DFT results

r2SCAN on r2SCAN+rVV10 geometries predicts that a surface Hf atom (bonded to 4 O and 2 F, and to O of the adsorbate; 1.1 Å below the adsorbate-free surface's top heavy atom) beside intact adsorbed N2O on F-terminated monoclinic HfO<sub>2</sub>(001) (7.6 bridging F/nm²) (at a coverage of 0.95/nm²) (remark: one of several forms of this termination; the surface is metastable, as it has a lower form) has a Bader effective charge of hafnium in the ground state of 2.65 e and a Bader charge of Hf with the core hole (hole charge included) of 2.83 e.